Formula & Case & Theory & Remark & Result \\
\hline
free pair of neutral titanium and germanium atoms & lowest-lying state found, measured from the free-atom dissociation limit & scalar-relativistic LDA & not checked against measurements & interaction energy (0.6 Å apart) 653.1 eV; interaction energy (0.7 Å apart) 387.0 eV; interaction energy (0.8 Å apart) 243.4 eV; interaction energy (0.9 Å apart) 155.0 eV; interaction energy (1 Å apart) 97.90 eV; interaction energy (1.1 Å apart) 61.49 eV \\
an isolated pair of neutral Ne and Ga atoms & lowest electronic state found, relative to the separate atoms & scalar-relativistic r2SCAN & not checked against measurements & interaction energy (2.8 Å apart) 0.027 eV \\
free pair of neutral iron and zirconium atoms & lowest-lying state found, measured from the free-atom dissociation limit & scalar-relativistic ωB97M-V & not checked against measurements & interaction energy (0.25 Å apart) 10590.5 eV; interaction energy (0.3 Å apart) 6957.8 eV; interaction energy (0.35 Å apart) 4622.8 eV; interaction energy (0.4 Å apart) 3213.4 eV; interaction energy (0.45 Å apart) 2305.2 eV; interaction energy (0.5 Å apart) 1682.0 eV \\
free pair of neutral nitrogen and sodium atoms & lowest-lying state found, measured from the free-atom dissociation limit & scalar-relativistic CCSD(T) & not checked against measurements & interaction energy (1.3 Å apart) 6.827 eV; interaction energy (1.4 Å apart) 4.766 eV; interaction energy (1.5 Å apart) 2.708 eV; interaction energy (1.6 Å apart) 1.338 eV; interaction energy (1.8 Å apart) -0.054 eV \\
free pair of neutral lithium and rhenium atoms & lowest-lying state found, measured from the free-atom dissociation limit & scalar-relativistic ωB97M-V & not checked against measurements; lacks spin-orbit coupling, which matters here & interaction energy (0.7 Å apart) 123.1 eV; interaction energy (0.8 Å apart) 75.15 eV; interaction energy (0.9 Å apart) 46.44 eV; interaction energy (1 Å apart) 28.98 eV; interaction energy (1.1 Å apart) 18.42 eV; interaction energy (1.2 Å apart) 12.09 eV \\
free pair of neutral lanthanum and iridium atoms & lowest-lying state found, measured from the free-atom dissociation limit & scalar-relativistic Hartree-Fock & not checked against measurements & interaction energy (0.4 Å apart) 9064.9 eV; interaction energy (0.45 Å apart) 6322.4 eV; interaction energy (0.5 Å apart) 4563.2 eV; interaction energy (0.6 Å apart) 2524.7 eV; interaction energy (0.7 Å apart) 1451.5 eV; interaction energy (0.8 Å apart) 870.3 eV \\
free pair of neutral zinc and iridium atoms & lowest-lying state found, measured from the free-atom dissociation limit & scalar-relativistic ωB97M-V & not checked against measurements; lacks spin-orbit coupling, which matters here & interaction energy (1 Å apart) 168.5 eV; interaction energy (1.1 Å apart) 105.3 eV; interaction energy (1.2 Å apart) 66.51 eV; interaction energy (1.3 Å apart) 42.41 eV; interaction energy (1.4 Å apart) 26.98 eV; interaction energy (1.5 Å apart) 16.96 eV \\
free pair of neutral germanium and cadmium atoms & lowest-lying state found, measured from the free-atom dissociation limit & scalar-relativistic ωB97M-V & not checked against measurements & interaction energy (1.4 Å apart) 28.61 eV; interaction energy (1.5 Å apart) 18.58 eV; interaction energy (1.6 Å apart) 12.03 eV; interaction energy (1.8 Å apart) 4.811 eV; interaction energy (2 Å apart) 1.573 eV; interaction energy (2.2 Å apart) 0.154 eV \\
an isolated pair of neutral S and Ge atoms & lowest electronic state found, relative to the separate atoms & scalar-relativistic Hartree-Fock & not checked against measurements & interaction energy (0.2 Å apart) 9656.0 eV; interaction energy (0.25 Å apart) 6003.4 eV; interaction energy (0.3 Å apart) 3877.0 eV; interaction energy (0.35 Å apart) 2619.0 eV; interaction energy (0.4 Å apart) 1848.5 eV; interaction energy (0.45 Å apart) 1355.7 eV \\
free pair of neutral calcium and lead atoms & lowest-lying state found, measured from the free-atom dissociation limit & scalar-relativistic LDA & not checked against measurements & interaction energy (0.7 Å apart) 745.0 eV; interaction energy (0.8 Å apart) 452.9 eV; interaction energy (0.9 Å apart) 287.8 eV \\
free pair of neutral selenium and lanthanum atoms & lowest-lying state found, measured from the free-atom dissociation limit & scalar-relativistic r2SCAN & not checked against measurements; r2SCAN's free La atom has a configuration that isn't the lowest in CCSD(T) & interaction energy (1.8 Å apart) 5.173 eV; interaction energy (2 Å apart) -1.407 eV; interaction energy (2.2 Å apart) -4.321 eV \\
free pair of neutral nitrogen and tantalum atoms & lowest-lying state found, measured from the free-atom dissociation limit & scalar-relativistic PBE0 & not checked against measurements; lacks spin-orbit coupling, which matters here & interaction energy (1.4 Å apart) -3.077 eV; interaction energy (1.5 Å apart) -5.355 eV \\
an isolated pair of neutral Cs and Os atoms & lowest electronic state found, relative to the separate atoms & scalar-relativistic Hartree-Fock & not checked against measurements & interaction energy (0.4 Å apart) 8804.2 eV; interaction energy (0.45 Å apart) 6120.1 eV; interaction energy (0.5 Å apart) 4411.1 eV; interaction energy (0.6 Å apart) 2459.0 eV; interaction energy (0.7 Å apart) 1426.9 eV; interaction energy (0.8 Å apart) 853.9 eV \\
free pair of neutral technetium and tantalum atoms & lowest-lying state found, measured from the free-atom dissociation limit & scalar-relativistic LDA & not checked against measurements & interaction energy (0.8 Å apart) 605.3 eV; interaction energy (0.9 Å apart) 352.3 eV; interaction energy (1 Å apart) 205.6 eV \\
free pair of neutral silicon and gold atoms & lowest-lying state found, measured from the free-atom dissociation limit & scalar-relativistic MP2 & not checked against measurements & interaction energy (0.5 Å apart) 1594.8 eV; interaction energy (0.6 Å apart) 886.5 eV; interaction energy (0.7 Å apart) 528.0 eV; interaction energy (0.8 Å apart) 327.7 eV; interaction energy (0.9 Å apart) 204.8 eV; interaction energy (1 Å apart) 126.9 eV \\
free pair of neutral carbon and rhenium atoms & lowest-lying state found, measured from the free-atom dissociation limit & scalar-relativistic r2SCAN & not checked against measurements & interaction energy (0.5 Å apart) 682.4 eV; interaction energy (0.6 Å apart) 378.1 eV; interaction energy (0.7 Å apart) 215.1 eV \\